| Crystal | Symmetry | Case | Functional | Remark | Result |
|---|---|---|---|---|---|
| FePtPdNi | Pmmm | -2.4% biaxial strain in the (001) plane | LDA (VWN) | - | N(E) within ~0.2 eV of E$_F$ 0.920 states/eV per atom; mean Fermi velocity ⟨v$_F$⟩ 2.861 10⁵ m/s; spin polarization around the Fermi energy -58.30 %; largest atomic spin magnetic moment 3.098 μB |
| Ni$_2$Ru$_3$CoSi$_3$ | No. 119 | - | SevenNet-l3i5 (machine-learned potential) | without LO-TO splitting | highest Γ-point phonon frequency 343 1/cm |
| Ge$_7$C$_5$ | No. 146 | - | PET-OMat-S (machine-learned potential) | - | elastic stiffness constant C$_{44}$ 72.65 GPa; Voigt-Reuss-Hill Poisson ratio ν$_{VRH}$ 0.180; hardness (Vickers, empirical estimate) 14.92 GPa; polycrystalline longitudinal elastic wave velocity v$_l$ 6.730 km/s; aggregate shear-wave velocity V$_S$ 4.203 km/s; elastic Debye temperature θ$_D$ 571.2 K |
| Si3Ge2Sn | P3m1 | - | DFT-LDA | - | bulk modulus 77 GPa |